Formula; Space group; Case; Theory; Remark; Result
Ti2Ta3Mo4; I4/mmm; -; DFT-LDA; -; E_form -0.12 eV/atom
Zn₂TeS(010) slab; #8; -; r2SCAN meta-GGA; -; VBM depth below vacuum 5.77 eV
YRh2Si; P63/mmc; (0001) surface; r2SCAN+rVV10; -; WF 3.05 eV
Hf₇ZrO₁₆; #119; -; r2SCAN meta-GGA; -; K_0 200 GPa
MgCu5; R32; interstitial Cl; r2SCAN meta-GGA; sensitive to the k-mesh, with the framework broken; binding energy of a single interstitial Cl atom -1.78 eV
orthorhombic CaZrO3; Pnma; -; r2SCAN0; without LO-TO splitting; top zone-centre optical mode 798 cm^-1
ZnInAlO₄; #63; -; HSE06 hybrid DFT; with a line 84% as strong at 316 cm⁻¹; wavenumber of the strongest Raman band above 50 cm⁻¹ at the HSE06 level 553 cm^-1
wolframite-type MgWO4; P2/c; -; G₀W₀@r2SCAN (with r2SCAN's spin-orbit coupling added); -; calculated energy of the minimum direct gap above E_g in G₀W₀ with SO coupling 0.03 eV
AgCuHgGeTe4; I-4; interstitial H; r2SCAN, against HSE06's band edges; -; formation energy of H_i⁺ at the VBM 1.30 eV
Ca₃Bi₂Ge₃O₁₂; #11; -; derived from HSE06, and from the study of self-trapping (r2SCAN, with the carrier's self-interaction removed), with any spin-orbit correction; -; calculated band gap (including any spin-orbit correction) minus the self-trapped hole level depth 2.00 eV
Sm2Hf2O7; Fd-3m; -; r2SCAN meta-GGA; 4f moments left out; magnetization M 0.00 Bohr magnetons per atom
BiScS₃; #62; -; r2SCAN+rVV10; no self-trapped carrier was found; self-trapping energy E_ST of a hole 0.00 eV
alpha-lithium aluminum hexahydride; -; -; r2SCAN meta-GGA; -; "position of the hole polaron level relative to the valence band edge 0.90 eV; self-trapping energy E_ST of a hole 0.355 eV"
MgHg₂Te₃; #9; -; the study of doping limits (r2SCAN, against HSE06's band edges); -; p-type dopability limit above the valence band edge 0.03 eV
LiSc₂Au₃; #123; -; r2SCAN meta-GGA; -; calculated E_g 0.00 eV
MgTaRu₂; #225; compare: structure; DFT (PBEsol); -; "GGA-PBEsol atomic volume 14.84 Å³/atom; PBEsol formation enthalpy ΔH_f at 0 K -0.293 eV/atom"
Sm₂RuGa₃; #194; -; r2SCAN meta-GGA; -; E_form -0.69 eV/atom
Bi₂In₂Te₅; #164; -; HSE06 hybrid DFT; -; calculated E_g 0.00 eV
LiPa₃O₈; #221; -; HSE06 hybrid DFT; -; calculated E_g 4.07 eV
TaNiAl; #216; -; r2SCAN meta-GGA; -; magnetization M 0.00 Bohr magnetons per atom
Hg12Be3Se15S; P1; no spin; r2SCAN+rVV10; -; E_form -0.31 eV/atom
Ca₂InCl₅; #14; -; r2SCAN+rVV10; -; V/N 24.6 Å³/atom
ZrAsTe; #71; -; a search for surface states (r2SCAN+rVV10, from the crystal's gap and with no slab); with no slab calculated; calculated E_g(surface, semilocal) 0.00 eV
Fe₂O₂(TeO₃); #14; (110) surface plane; r2SCAN+U; -; E_surf 0.77 J/m²